Computed values

BEEF-vdW run on orthorhombic SrAu2SnS4 [I222] finished: electron band mass = 0.52 m0
HSE06 run on monoclinic PdGeS2Te [C2/m] finished: electron band mass = 0.57 m0